formula, case, functional, remark, result
"initially bare 4H-SiC(11-20), after adsorbing 18.6 Cl per nm²", "reaction Cl(g) → Cl(surface), 1.07 nm² cell", HSE06//r2SCAN+rVV10, "r2SCAN+rVV10 missed its lab check on metals; a rebuilt layer, which a real surface needn't reach", ΔE_r averaged over coverage from 0 to this value -2.63 eV
"α-cristobalite SiO2(101) precovered with 4.9 F/nm², with 1.8 O/nm² each then replaced by 2 F", "reaction O(surface) + 2 HF(g) → 2 F(surface) + H2O(g), 1.63 nm² slab cell", RPBE//r2SCAN+rVV10, not checked against measurements, ΔE_r averaged over coverage from 0 to this value -0.69 eV; mean energy change of the reaction on going from 1.2 nm⁻² to this coverage -0.73 eV